{"compound": "Ba2Cu(AsO4)2", "space_group": "C2/m", "system": "at 600 K", "method": "DFT (r2SCAN)", "intragrain lattice thermal conductivity along a for a grain size of 100 nm [W m-1 K-1]": 1.0, "phonon thermal conductivity in the b direction inside one 100 nm grain [W m-1 K-1]": 1.4, "phonon thermal conductivity in the c direction inside one 100 nm grain [W m-1 K-1]": 1.0}
{"compound": "tetragonal Cu2ZnO4", "space_group": "I4_1/a, #88", "system": "at 600 kelvin", "method": "DFT (r2SCAN)", "intragrain lattice thermal conductivity along a for a grain size of 100 nm [W m-1 K-1]": 3.1, "phonon thermal conductivity in the b direction inside one 100 nm grain [W m-1 K-1]": 3.1, "phonon thermal conductivity in the c direction inside one 100 nm grain [W m-1 K-1]": 4.1}
{"compound": "orthorhombic PbHfS3", "space_group": "Pnma, #62", "system": "at 600 kelvin", "method": "r2SCAN+rVV10", "intragrain lattice thermal conductivity along a for a grain size of 100 nm [W m-1 K-1]": 0.41, "phonon thermal conductivity in the b direction inside one 100 nm grain [W m-1 K-1]": 1.3, "phonon thermal conductivity in the c direction inside one 100 nm grain [W m-1 K-1]": 0.38}
{"compound": "L10 MnAl", "system": "at 600 kelvin", "method": "DFT (r2SCAN)", "remark": "metallic, and in good metals electrons carry most of the heat; by PBEsol, their part is 52 W/(m K) at 300 K; the lattice part leaves out scattering by electrons, so may be too high", "intragrain lattice thermal conductivity along a for a grain size of 100 nm [W m-1 K-1]": 11, "phonon thermal conductivity in the b direction inside one 100 nm grain [W m-1 K-1]": 11, "phonon thermal conductivity in the c direction inside one 100 nm grain [W m-1 K-1]": 9.7}
{"compound": "Cu2ZnSiSeS3", "space_group": "Cm", "system": "at 300 K", "method": "DFT (r2SCAN)", "intragrain lattice thermal conductivity along a for a grain size of 100 nm [W m-1 K-1]": 2.9, "phonon thermal conductivity in the b direction inside one 100 nm grain [W m-1 K-1]": 2.7, "phonon thermal conductivity in the c direction inside one 100 nm grain [W m-1 K-1]": 2.5}
{"compound": "β-MnO2", "space_group": "P42/mnm", "system": "at 300 K", "method": "r2SCAN+U", "intragrain lattice thermal conductivity along a for a grain size of 100 nm [W m-1 K-1]": 26, "phonon thermal conductivity in the b direction inside one 100 nm grain [W m-1 K-1]": 26, "phonon thermal conductivity in the c direction inside one 100 nm grain [W m-1 K-1]": 50}
{"compound": "Y4Te2SeS4", "space_group": "C2/m", "system": "at 600 K", "method": "r2SCAN+rVV10", "intragrain lattice thermal conductivity along a for a grain size of 100 nm [W m-1 K-1]": 1.3, "phonon thermal conductivity in the b direction inside one 100 nm grain [W m-1 K-1]": 1.0, "phonon thermal conductivity in the c direction inside one 100 nm grain [W m-1 K-1]": 1.3}
{"compound": "orthorhombic Hg2CdS3", "space_group": "Cmc2_1, #36", "system": "at 300 kelvin", "method": "r2SCAN+rVV10", "intragrain lattice thermal conductivity along a for a grain size of 100 nm [W m-1 K-1]": 0.45, "phonon thermal conductivity in the b direction inside one 100 nm grain [W m-1 K-1]": 0.45, "phonon thermal conductivity in the c direction inside one 100 nm grain [W m-1 K-1]": 0.59}
{"compound": "hexagonal Ba3Cr2MoO9", "space_group": "P6_3/mmc, #194", "system": "at 300 kelvin", "method": "r2SCAN+U", "intragrain lattice thermal conductivity along a for a grain size of 100 nm [W m-1 K-1]": 3.8, "phonon thermal conductivity in the b direction inside one 100 nm grain [W m-1 K-1]": 3.8, "phonon thermal conductivity in the c direction inside one 100 nm grain [W m-1 K-1]": 4.3}
{"compound": "rhombohedral MgCdO2", "space_group": "R-3m, #166", "system": "at 300 kelvin", "method": "DFT (r2SCAN)", "intragrain lattice thermal conductivity along a for a grain size of 100 nm [W m-1 K-1]": 7.1, "phonon thermal conductivity in the b direction inside one 100 nm grain [W m-1 K-1]": 7.1, "phonon thermal conductivity in the c direction inside one 100 nm grain [W m-1 K-1]": 4.8}
{"compound": "rhombohedral Cu2MgCr4S8", "space_group": "R-3m, #166", "system": "at 600 kelvin", "method": "DFT (r2SCAN)", "intragrain lattice thermal conductivity along a for a grain size of 100 nm [W m-1 K-1]": 1.2, "phonon thermal conductivity in the b direction inside one 100 nm grain [W m-1 K-1]": 1.2, "phonon thermal conductivity in the c direction inside one 100 nm grain [W m-1 K-1]": 1.2}
{"compound": "U2ZrS5", "space_group": "Pnma", "system": "at 600 K", "method": "DFT (r2SCAN)", "intragrain lattice thermal conductivity along a for a grain size of 100 nm [W m-1 K-1]": 0.69, "phonon thermal conductivity in the b direction inside one 100 nm grain [W m-1 K-1]": 1.3, "phonon thermal conductivity in the c direction inside one 100 nm grain [W m-1 K-1]": 0.91}
{"compound": "rhombohedral La3O3S", "space_group": "R-3, #148", "system": "at 300 kelvin", "method": "DFT (r2SCAN)", "intragrain lattice thermal conductivity along a for a grain size of 100 nm [W m-1 K-1]": 5.4, "phonon thermal conductivity in the b direction inside one 100 nm grain [W m-1 K-1]": 5.4, "phonon thermal conductivity in the c direction inside one 100 nm grain [W m-1 K-1]": 2.8}
{"compound": "rhombohedral Ni2MnGeO6", "space_group": "R3, #146", "system": "at 300 kelvin", "method": "r2SCAN+U", "intragrain lattice thermal conductivity along a for a grain size of 100 nm [W m-1 K-1]": 9.5, "phonon thermal conductivity in the b direction inside one 100 nm grain [W m-1 K-1]": 9.5, "phonon thermal conductivity in the c direction inside one 100 nm grain [W m-1 K-1]": 9.1}
{"compound": "tetragonal EuZnAsF", "space_group": "P4/nmm, #129", "system": "at 300 kelvin", "method": "DFT (r2SCAN)", "intragrain lattice thermal conductivity along a for a grain size of 100 nm [W m-1 K-1]": 3.2, "phonon thermal conductivity in the b direction inside one 100 nm grain [W m-1 K-1]": 3.2, "phonon thermal conductivity in the c direction inside one 100 nm grain [W m-1 K-1]": 1.8}
{"compound": "monoclinic Mn5CrO8", "space_group": "C2/m, #12", "system": "at 300 kelvin", "method": "r2SCAN+U", "intragrain lattice thermal conductivity along a for a grain size of 100 nm [W m-1 K-1]": 6.9, "phonon thermal conductivity in the b direction inside one 100 nm grain [W m-1 K-1]": 8.0, "phonon thermal conductivity in the c direction inside one 100 nm grain [W m-1 K-1]": 8.4}
{"compound": "hexagonal KZnAs", "space_group": "P6_3/mmc, #194", "system": "at 600 kelvin", "method": "r2SCAN+rVV10", "intragrain lattice thermal conductivity along a for a grain size of 100 nm [W m-1 K-1]": 2.1, "phonon thermal conductivity in the b direction inside one 100 nm grain [W m-1 K-1]": 2.1, "phonon thermal conductivity in the c direction inside one 100 nm grain [W m-1 K-1]": 0.60}
{"compound": "Sr2MnS3", "space_group": "Pnma", "system": "at 600 K", "method": "DFT (r2SCAN)", "intragrain lattice thermal conductivity along a for a grain size of 100 nm [W m-1 K-1]": 0.94, "phonon thermal conductivity in the b direction inside one 100 nm grain [W m-1 K-1]": 1.3, "phonon thermal conductivity in the c direction inside one 100 nm grain [W m-1 K-1]": 0.70}
{"compound": "rhombohedral YInSeS", "space_group": "R3m, #160", "system": "at 300 kelvin", "method": "r2SCAN+rVV10", "intragrain lattice thermal conductivity along a for a grain size of 100 nm [W m-1 K-1]": 0.88, "phonon thermal conductivity in the b direction inside one 100 nm grain [W m-1 K-1]": 0.88, "phonon thermal conductivity in the c direction inside one 100 nm grain [W m-1 K-1]": 0.38}
{"compound": "orthorhombic BaMnO2Br", "space_group": "Cmcm, #63", "system": "at 300 kelvin", "method": "r2SCAN+U", "intragrain lattice thermal conductivity along a for a grain size of 100 nm [W m-1 K-1]": 3.1, "phonon thermal conductivity in the b direction inside one 100 nm grain [W m-1 K-1]": 1.0, "phonon thermal conductivity in the c direction inside one 100 nm grain [W m-1 K-1]": 8.2}
{"compound": "triclinic La4Co3MnO12", "space_group": "P-1, #2", "system": "at 600 kelvin", "method": "r2SCAN+U", "intragrain lattice thermal conductivity along a for a grain size of 100 nm [W m-1 K-1]": 2.2, "phonon thermal conductivity in the b direction inside one 100 nm grain [W m-1 K-1]": 2.1, "phonon thermal conductivity in the c direction inside one 100 nm grain [W m-1 K-1]": 1.8}
{"compound": "ZnAl2TeSe3", "space_group": "P1", "system": "at 600 K", "method": "r2SCAN+rVV10", "intragrain lattice thermal conductivity along a for a grain size of 100 nm [W m-1 K-1]": 2.4, "phonon thermal conductivity in the b direction inside one 100 nm grain [W m-1 K-1]": 2.3, "phonon thermal conductivity in the c direction inside one 100 nm grain [W m-1 K-1]": 2.7}
{"compound": "MgSn(PO4)2", "space_group": "C2/m", "system": "at 600 K", "method": "DFT (r2SCAN)", "intragrain lattice thermal conductivity along a for a grain size of 100 nm [W m-1 K-1]": 3.1, "phonon thermal conductivity in the b direction inside one 100 nm grain [W m-1 K-1]": 4.3, "phonon thermal conductivity in the c direction inside one 100 nm grain [W m-1 K-1]": 2.2}
{"compound": "K2Si4O9 wadeite", "system": "at 300 kelvin", "method": "DFT (r2SCAN)", "intragrain lattice thermal conductivity along a for a grain size of 100 nm [W m-1 K-1]": 2.8, "phonon thermal conductivity in the b direction inside one 100 nm grain [W m-1 K-1]": 2.8, "phonon thermal conductivity in the c direction inside one 100 nm grain [W m-1 K-1]": 5.7}